Calculated properties

| formula | space group | case | functional | remark | result |
|---|---|---|---|---|---|
| CoSn₄ | P4/nbm | +1% biaxial strain in the (001) plane | HISS | doubtful: the cells may differ in a second way, such as a distortion that only some of them made, so their differences needn't come from the stated change | density of states within about 0.2 eV of the Fermi level 0.227 states/eV per atom; energy relative to the unstrained cell 0.116 meV/atom; mean in-plane stress, positive in tension 2.179 GPa |
| Ni₂PdSn₂ | P3m1 | +1% biaxial strain in the (0001) plane | DFT (PBEsol) | - | density of states within about 0.2 eV of the Fermi level 0.451 states/eV per atom; energy relative to the unstrained cell 2.908 meV/atom; mean in-plane stress, positive in tension 2.982 GPa |
| Nb₆FeBi₂ | P6̄2m | -4.5% biaxial strain in the (11-20) plane, other dimensions held | DFT (r2SCAN) | - | density of states within about 0.2 eV of the Fermi level 0.626 states/eV per atom; energy relative to the unstrained cell 92.52 meV/atom; mean in-plane stress, positive in tension -19.63 GPa |
| Ru₂Al₃ | I4/mmm | - | DFT (LDA) | doubtful: the average over energy may be far from the value at the Fermi level itself, and can even change the other way | density of states within about 0.2 eV of the Fermi level 0.263 states/eV per atom |
| FeIrAs | P6̄2m | - | rSCAN | - | density of states within about 0.2 eV of the Fermi level 0.550 states/eV per atom; spin polarisation near the Fermi level -27.17 %; largest spin moment on one atom 2.996 μB |
| Ba₂HfNbO₆ | Fm3̄m | +3% biaxial strain in the (111) plane | BLYP | - | density of states within about 0.2 eV of the Fermi level 0.261 states/eV per atom |
| Nb₃Au | P4/nmm | - | DFT (r2SCAN) | - | density of states within about 0.2 eV of the Fermi level 0.836 states/eV per atom |
| SrCa₆ | R3̄ | - | hybrid DFT (HSE06) | - | density of states within about 0.2 eV of the Fermi level 1.097 states/eV per atom |